Calculated properties

| formula | space group | case | functional | remark | result |
|---|---|---|---|---|---|
| trigonal BiPd2S6Zr | #164 | - | r2SCAN+rVV10 | the magnetic order is undecided | magnetic moment 0.05 μB per atom |
| monoclinic Ag2AlInO4 | #7 | - | r2SCAN | - | crystal density 6.06 g/cm3; E_hull (compound itself excluded from the hull) 169 meV atom⁻¹; cohesion energy 4.43 eV per atom |
| tetragonal Co8Mn | #139 | - | r2SCAN | - | atomic volume 11.2 A^3/atom |
| In6B | Imm2 | - | r2SCAN | - | magnetic moment 0.00 μB per atom |
| Li2Fe3O5 | Pnna | - | r2SCAN+U | - | maximum on-site magnetic moment 3.71 μB; μ_0M 0.00 T; energy change from FM to the most stable non-FM ordering -206 meV per magnetic atom |
| Rh2MnSi | Fm-3m | - | r2SCAN+rVV10 | - | magnetic moment 1.25 μB per atom |
| rhombohedral AsCa3P | #161 | - | the RPA on formation and cohesion (on r2SCAN's orbitals) | - | cohesive energy E_coh from ACFDT-RPA 3.39 eV per atom |
| tetragonal AlCu8Mn4Ni3 | #123 | - | r2SCAN | - | atomic volume 12.0 A^3/atom |
| orthorhombic Au2F6O2 | #72 | - | r2SCAN+rVV10 | - | formation energy -0.91 eV per atom |
| rhombohedral Ni3O8SnTe | #166 | - | r2SCAN+U | the magnetic order is undecided | maximum on-site magnetic moment 1.34 μB; μ_0M 0.30 T; spin polarization ratio at the Fermi energy (absolute value) 98 %; energy change from FM to the most stable non-FM ordering 3 meV per magnetic atom |
| orthorhombic ClF3Tc | #44 | - | r2SCAN+rVV10 | - | magnetic moment 0.00 μB per atom |
| orthorhombic AsCuFeO5 | #58 | - | r2SCAN | - | magnetic moment 0.00 μB per atom |
| rhombohedral HfMgO6ScTi | #146 | - | r2SCAN | - | bulk modulus K 177 GPa |
| hexagonal CCaCr | #194 | double counting: fixed, bands: pbesol, kelvin: 600 | PBEsol+DMFT at 600 K with a fixed double counting | - | relative DMFT spectral weight of the magnetic ions at the poorer gap edge (taken as 0 for no gap or a gap set by a wide band) 0.00 % |
| tetragonal BiCo2F2MoNO4 | #107 | - | r2SCAN+rVV10 | - | calculated E_g (direct) 0.70 eV |
| rhombohedral NaO3Ru | #167 | - | HSE06 | - | calculated band gap 1.44 eV |
| triclinic BiMoSbSe5 | #1 | - | r2SCAN+rVV10 | - | atomic volume 27.4 A^3/atom |
| tetragonal Ag2InScTe4 | #82 | (110)-oriented surface | r2SCAN | - | γ_surf 0.29 J/m² |
| double perovskite Ca2CrO6Os | - | - | r2SCANh | - | energy gap at the r²SCANh level 1.82 eV; E_g,dir − E_g (r2SCANh) 0.48 eV |
| MnMoO4 | P-421m | - | a test of r2SCAN+U's magnetic order (no splitting calculated) | not an altermagnet | mean altermagnetic spin-splitting energy calculated with the HSE06 hybrid functional 0.000 eV |
| cubic AlHfPt | #216 | (100)-oriented surface | r2SCAN | - | γ_surf 1.76 J/m² |
| monoclinic Cl3CrH4N | #14 | - | r2SCAN+rVV10 | - | calculated band gap 1.49 eV |
| trigonal OTi6 | #162 | - | PBEsol+DMFT at 600 K with a fixed double counting | - | relative DMFT spectral weight of the magnetic ions at the poorer gap edge (taken as 0 for no gap or a gap set by a wide band) 0.00 % |
| CdZn2S3 | Cc | (33-1) surface | r2SCAN | - | γ_surf 0.51 J/m² |